GGA-PBEsol predicts that cobalt-site nickel (Ni_Co) in CoCuAl (F-43m, no. 216) (1 out of 8) (remark: doubtful) has a net spin moment of the cell of 0.067 μB, a largest spin moment on one atom of 0.251 μB and a spin polarisation near the Fermi level of -44.23 %.
GGA-PBE gives selenium-site phosphorus (P_Se) in a sheet of HfSe2 (-0.8% in-plane biaxial strain, 7.14% P doping) (remark: doubtful) a net spin moment of the cell of 0.000 μB and a largest spin moment on one atom of 0.000 μB.
PBE+D3 gives a neutral nitrogen-site vacancy (V_N) in sinoite (Si2N2O) (30 atoms per supercell) a net spin moment of the cell of 1 μB and a largest spin moment on one atom of 0.144 μB.
GGA-PBEsol predicts that oxygen-site phosphorus (P_O) (site 3 of 4) in orthorhombic LaTaO4 (1 out of 16) has a net spin moment of the cell of 0.999 μB and a largest spin moment on one atom of 0.298 μB.